First-principles data

* ZrTiSi4 (F222), (110) surface, 8.6 Å film: optB88-vdW density of states within about 0.2 eV of the Fermi level 0.641 states/eV per atom
* tetragonal ditantalum silicide (Ta2Si) (I4/mcm): PBEsol density of states within about 0.2 eV of the Fermi level 0.568 states/eV per atom
* orthorhombic PdPtGeSi (Pmn21): rev-vdW-DF2 density of states within about 0.2 eV of the Fermi level 0.257 states/eV per atom
* rock-salt ScN (Fm-3m), (001) surface, 8.9 Å film: LDA density of states within about 0.2 eV of the Fermi level 0.017 states/eV per atom
* orthorhombic Sc2Ta2GaAs(110) (F222), 9.1-Å-thick slab: r2SCAN density of states within about 0.2 eV of the Fermi level 0.538 states/eV per atom
* zirconium nitride (ZrN), (10-10) surface slab, ~8 Å thick: vdW-DF-C09 density of states within about 0.2 eV of the Fermi level 0.360 states/eV per atom
* orthorhombic zirconium disilicide (ZrSi2) (Fddd), (110) surface, 11.0-Å-thick slab: PBE density of states within about 0.2 eV of the Fermi level 0.463 states/eV per atom
* monoclinic NbReSi4(100) (C2/m), 4.0-Å-thick slab: PBEsol density of states within about 0.2 eV of the Fermi level 0.993 states/eV per atom
* monoclinic CrMnAlSb(001) (P21), 5.0-Å-thick slab: r²SCAN+rVV10 density of states within about 0.2 eV of the Fermi level 0.675 states/eV per atom, spin polarisation near the Fermi level -16.25 %, largest spin moment on one atom 3.598 μB
* silver (Ag), (001) surface, 6.1-Å-thick slab: rev-vdW-DF2 density of states within about 0.2 eV of the Fermi level 0.278 states/eV per atom
* monoclinic TiMoGe2Si2(100) (C2), 4.2-Å-thick slab: vdW-DF-cx density of states within about 0.2 eV of the Fermi level 0.483 states/eV per atom
* NiCuAl2 (P4/mmm), (110) surface, 8.3 Å film: PBEsol density of states within about 0.2 eV of the Fermi level 0.375 states/eV per atom
* orthorhombic WSiGe(010) (Cmmm), 11.9-Å-thick slab: r2SCAN density of states within about 0.2 eV of the Fermi level 0.354 states/eV per atom
* trigonal NiAgIn3(11-20) (P3m1), 4.6-Å-thick slab: r²SCAN+rVV10 (remark: doubtful) density of states within about 0.2 eV of the Fermi level 0.554 states/eV per atom
* monoclinic Co5Ni(001) (P2/m), 12.0-Å-thick slab: PBEsol density of states within about 0.2 eV of the Fermi level 1.130 states/eV per atom, spin polarisation near the Fermi level -73.55 %, largest spin moment on one atom 1.722 μB
* cubic CoCuAl(110) (F-43m), 7.7-Å-thick slab: PBE density of states within about 0.2 eV of the Fermi level 0.759 states/eV per atom, spin polarisation near the Fermi level -65.24 %, largest spin moment on one atom 1.698 μB